DFT results

When Nb2AlC MAX phase (P6_3/mmc, hexagonal) is calculated with r²SCAN+D3(BJ)-ATM+SOC, the density of states within about 0.4 eV of the Fermi level is 0.346 states/eV per atom.

When an Au_Mg center (14-fold site) in Mg3Ag4Al (I4/mmm, tetragonal) (with 6.67% gold) is calculated with SOGGA, the density of states within about 0.4 eV of the Fermi level is 0.250 states/eV per atom.

When Ta4Mo3 (R3m) is calculated with GGA-PBEsol, the density of states within about 0.4 eV of the Fermi level is 0.807 states/eV per atom.

When a V_Cu^{0} center in copper aluminate spinel (28-site supercell) is calculated with AM05, the density of states within about 0.4 eV of the Fermi level is 0.482 states/eV per atom, the spin polarisation near the Fermi level is -67.43 %, the net spin moment of the cell is 5 μB and the largest spin moment on one atom is 0.769 μB.

When an Os_Fe center in FePd5Sb (P4/mmm, tetragonal) (substituted fraction x = 1/4) is calculated with LDA, the density of states within about 0.4 eV of the Fermi level is 0.751 states/eV per atom, the spin polarisation near the Fermi level is -12.36 % and the largest spin moment on one atom is 3.242 μB.

We ran HSE06 on a Ga_Pb center (site 2 of 2) in Pb6Se5 (C2/m, monoclinic) (substituted fraction x = 1/18) and found that its density of states within about 0.4 eV of the Fermi level is 0.170 states/eV per atom.

When Ca2Ru3O8 (C2/m) is calculated with GGA-PBEsol, the density of states within about 0.4 eV of the Fermi level is 0.624 states/eV per atom, the spin polarisation near the Fermi level is -13.60 % and the largest spin moment on one atom is 0.329 μB.

We ran HISS on a Mg_Ga^{0} center (site 1 of 3) in MgGa5 (C2/m, monoclinic) (36-site supercell) and found that its density of states within about 0.4 eV of the Fermi level is 0.313 states/eV per atom.

We ran AM05 on a Pt_Ag center in Au2Ag (I4/mmm, tetragonal) (substituted fraction x = 1/9) (remark: doubtful) and found that its density of states within about 0.4 eV of the Fermi level is 0.253 states/eV per atom.

We ran GGA-PBEsol on Nb substituting for Ti in Hf3Ti2C5 (C2/m) (1 in 6) and found that its density of states within about 0.4 eV of the Fermi level is 0.172 states/eV per atom.

We ran GGA-PBEsol on a Ni_Nb center (6-fold site) in Nb3Si2 (P4/mbm, tetragonal) (substituted fraction x = 1/18) and found that its density of states within about 0.4 eV of the Fermi level is 0.519 states/eV per atom.

When an Al_i^{0} center in AgGaAl5 (P4/mmm, tetragonal) (28-site supercell) is calculated with LAK, the density of states within about 0.4 eV of the Fermi level is 0.334 states/eV per atom.

When Se substituting for Te (site 2 of 2) in RhPd3Te6 (R3) (1 in 18) is calculated with r²SCAN (remark: doubtful: it relaxed to a cell whose proportions differ from the given one's by over 8%), the density of states within about 0.4 eV of the Fermi level is 0.541 states/eV per atom.

When a V_Mn^{0} center in HfMnInS3 (Cmcm, orthorhombic) (36-site supercell) is calculated with r²SCAN+rVV10 (remark: not the ground state), the density of states within about 0.4 eV of the Fermi level is 0.208 states/eV per atom, the spin polarisation near the Fermi level is -88.17 %, the net spin moment of the cell is 21 μB and the largest spin moment on one atom is 3.970 μB.

When a Mn_Nb center in Heusler NbRu2Al (substituted fraction x = 1/8) is calculated with HSEsol, the density of states within about 0.4 eV of the Fermi level is 0.095 states/eV per atom, the spin polarisation near the Fermi level is 60.22 %, the net spin moment of the cell is 2.06 μB and the largest spin moment on one atom is 3.682 μB.

When Ti5NbZn6 (Immm) is calculated with r²SCAN, the density of states within about 0.4 eV of the Fermi level is 0.579 states/eV per atom, the spin polarisation near the Fermi level is 5.14 % and the largest spin moment on one atom is 0.850 μB.